DFT results

Crystal	Case	Method	Remark	Removal energy (at the easiest site found, with any ligands taken from the surface) [eV]
amorphous Si2N2O with 1.7 NH2, 3.4 OH and 3.4 NH per nm², after adsorbing 5.1 HF per nm²	removal of one surface atom as H2O(g), 1.18 nm² slab cell	HSE06//r²SCAN+rVV10	not checked against measurements; a rebuilt layer, which a real surface needn't reach; an upper bound; one patch of a glass that a learned potential made; the starting surface has a lower form	1.00